LiGa₂Al₂ (space group #139), compare: mixture | BEEF-vdW against the same mixture | formation energy from competing phases (BEEF-vdW): 30 meV per atom
SrBe₂Ge₂ (space group #129), compare: mixture | BEEF-vdW against the same mixture | formation energy from competing phases (BEEF-vdW): 85 meV per atom